Computed values

Crystal	Space group	System	Method	Remark	E_f [eV]
Sc4ZrAg3	P4/mmm	neutral Ag vacancy (14-fold site), 32-atom cell, from the pure elements	r2SCAN	-	1.45
TiRuAl2	F-43m	neutral antisite Ru on the Al sublattice (next to 4 Al and 4 Ru), relative to the pure elements, supercell of 32 atoms	SevenNet-l3i5 (machine-learned potential)	-	0.34
Au3Zn13	Amm2	neutral N interstitial, Zn-rich limit, 32-atom supercell	PBEsol	doubtful	1.03
Be2H4BNO3F2	R3	neutral Be interstitial, relative to the pure elements, supercell of 52 atoms	r2SCAN+D3(BJ)	doubtful: the cells may differ in a second way, such as a distortion that only some of them made, so their differences needn't come from the stated change	-0.75
Ba2AgZn4Ge3	P-4m2	neutral vacant Ag site, relative to the pure elements, supercell of 40 atoms	PET-OMAD-S (machine-learned potential)	-	0.38
Ca2MnPd9	P4/mmm	neutral vacant Pd site (site 3 of 4), relative to the pure elements, supercell of 24 atoms	PET-OMat-S (machine-learned potential)	-	0.98
Ca2VN3	Cmc2_1	neutral vanadium interstitial, relative to the pure elements, supercell of 36 atoms	PBEsol	-	2.87
HfNi11P	C2/m	neutral vacant Ni site (next to 8 Ni and 2 P), relative to the pure elements, supercell of 26 atoms	PBEsol	-	0.86